| formula | symmetry | system | theory | remark | result |
|---|---|---|---|---|---|
| tetragonal AuCu4 | I4/mmm, tetragonal | (110) surface, 7.7 Å film | MS0 | - | density of electronic states g(E) within roughly 0.2 eV on either side of the Fermi level 0.304 states/eV per atom |
| trigonal Cu2Ga2MgSc | P-3m1, trigonal | - | DFT-LDA | doubtful: it includes the strain energy of another functional's geometry | formation energy -0.39 eV/atom |